DFT results

Compound  Space group  Method  L*  CIE 1976 a* coordinate  CIE b*  Colour coordinate C* (CIELAB)
orthorhombic Sc6Ru2Bi  #71  r²SCAN  76  2  2  2
Y4As3S  I4/mmm  r²SCAN  62  -2  -3  4
Ag2InGeS4  I-4  r²SCAN  57  -8  4  9
tetragonal Ni6Zn2CN  #123  r²SCAN  74  -6  14  15
tetragonal Zr3CuZn2  #123  r²SCAN  79  0.00  5  5
trigonal Hf3InCN  #164  r²SCAN  78  -1  4  5
monoclinic Mo2As3P  #8  r²SCAN  74  0.00  -2  2
tetragonal ZrPd2Pt5  #139  r²SCAN  85  1  9  9
Sn2Sb  I4/mmm  r2SCAN+rVV10  92  -1  -2  2
orthorhombic MgAu3Zn4  #71  r²SCAN  90  1  4  4
trigonal SrNbV2O8  #164  r2SCAN+U  39  -1  -6  6
tetragonal YPd3B  #99  r²SCAN  80  3  -1  3